MnFeCo3Ni3 intermetallic in No. 115
functional: r2SCAN+rVV10
electronic DOS in a window of about ±0.2 eV centered on the Fermi energy: 0.602 states/eV per atom
spin polarization near E_F: -47.17 %
largest local spin magnetic moment μ_spin: 3.605 μ_B

zirconium tantalum carbide ZrTaC2 in No. 123, -1.6% biaxial strain in the (001) plane
functional: PBE
electronic DOS in a window of about ±0.2 eV centered on the Fermi energy: 0.281 states/eV per atom
avg. Fermi velocity v_F: 7.529 10⁵ m/s
elastic strain energy: 13.78 meV atom⁻¹
average in-plane stress (σ_xx + σ_yy)/2 (tensile > 0): -11.35 GPa

vanadium titanium silicide VTiSi2 in No. 11
functional: PBE
electronic DOS in a window of about ±0.2 eV centered on the Fermi energy: 0.685 states/eV per atom

strontium calcium copper selenide SrCaCu2Se4 in No. 123, -2.25% biaxial strain in the (100) plane
functional: LDA
electronic DOS in a window of about ±0.2 eV centered on the Fermi energy: 0.336 states/eV per atom